DFT results

According to r2SCAN+D3(BJ), beta-InSe (uniaxial strain ε = -1% along [0001]) has a lowest optical phonon at the zone centre (negative if imaginary) of 18.28 cm⁻¹. According to DFT-r2SCAN, Al2GaP3 (P3m1, trigonal) (uniaxial strain ε = +0.8% along [0001]) has a lowest optical phonon at the zone centre (negative if imaginary) of 88.63 cm⁻¹.